Calculated properties

intermetallic IrGa₄Al (I4/mcm), Si_Ga center, 1 in 16
functional: r2SCAN+D3(BJ)-ATM
remark: doubtful
D(E) averaged from about 0.4 eV below to about 0.4 eV above EF: 0.329 states/eV per atom